Calculated properties

Q: What does LAK give for RuMoN2 in P63/mmc?
A: The density of states within about 0.2 eV of the Fermi level is 0.860 states/eV per atom.

Q: What does rVV10 give for Nb2Si3C3Sn2 in P3m1?
A: The density of states within about 0.2 eV of the Fermi level is 0.674 states/eV per atom.

Task: estimate the PBE result for Al4Cu in I4/mmm.
Answer: density of states within about 0.2 eV of the Fermi level 0.344 states/eV per atom

Q: What does SCAN give for TiRuNbN3 in P3m1?
A: The density of states within about 0.2 eV of the Fermi level is 0.310 states/eV per atom.